Simulation summary

compound, symmetry, system, method, remark, result
Ti₂GaC, "R3̄m, No. 166", -, PET-MAD-S 1.6 (machine-learned potential), without LO-TO splitting, highest optical phonon frequency at Γ 627 cm⁻¹
Sr₂IrNi₂, "Immm, No. 71", -, PBEsol, -, DOS within ~0.2 eV of EF 0.678 states/eV per atom; VRH shear modulus G 34.34 GPa; modulus of elasticity (Hill average) 88.61 GPa; direction-averaged Drude plasma frequency 3.421 eV; (ρλ)_avg over directions 18.70 10⁻¹⁶ Ω m²; Poisson's ratio νH in the Hill approximation 0.290
ReMoSSe₃, "P3m1, No. 156", -, HSE06+D3(BJ), without LO-TO splitting, highest optical phonon frequency at Γ 461 cm⁻¹
Mg₂ZnIn₂Se₆, "P1, No. 1", -, r2SCAN, -, me* 0.19 m_0
In₃SeS, "P2/m, No. 10", -, HSE06, -, lowest optical-branch frequency at the BZ center (negative for an imaginary mode) 25.85 cm⁻¹
Cs₂YbCl₄, "I4/mmm, No. 139", external pressure of 1.5 GPa, r2SCAN, -, lowest optical-branch frequency at the BZ center (negative for an imaginary mode) 43.55 cm⁻¹
Sr2YAgSe4, P2/m, -, PET-OMAD-S (machine-learned potential), -, ΔHf -1.58 eV atom⁻¹
Co₃NiCu₂In₂, "Fmmm, No. 69", -, PBEsol, -, K0 163 GPa
PbRu₂O₆, "P3̄1m, No. 162", at the lattice parameters of PbMn₂O₆, PBEsol, -, lowest optical-branch frequency at the BZ center (negative for an imaginary mode) -177.1 cm⁻¹
TiO2, Pmn21, on the lattice of HfO2, r2SCAN, -, average nearest-neighbour interatomic distance 1.913 Å; average of the 7 shortest interatomic distances from the Ti site 2.183 Å
CdHg₂Zn₂Se₅, "I4̄m2, No. 119", under biaxial strain of -1% in the (001) plane, r2SCAN, -, energy relative to the unstrained structure 0.884 meV/atom; half-trace of the in-plane stress tensor (compression negative) -0.539 GPa
LuInSb₂O₈, "Cm, No. 8", -, r2SCAN, -, lowest optical-branch frequency at the BZ center (negative for an imaginary mode) 79.33 cm⁻¹; mean high-frequency relative permittivity 3.633; mean long-wavelength refractive index 1.906